DFT results

Task: estimate the DFT (PBEsol) result for cubic NiO (nickel oxide) in Fm-3m, No. 225 (remark: doubtful).
Answer: density of states within about 0.2 eV of the Fermi energy 0.908 states/eV per atom and average vF 4.231 10⁵ m/s

Q: What does PW91 give for baddeleyite-type hafnium oxide (+2% biaxial strain in the (001) plane, other dimensions held)?
A: The hole effective mass (harmonic mean over directions) is 2.286 m_0, the elastic strain energy is 14.50 meV per atom and the half-trace of the in-plane stress tensor (compression negative) is 9.350 GPa.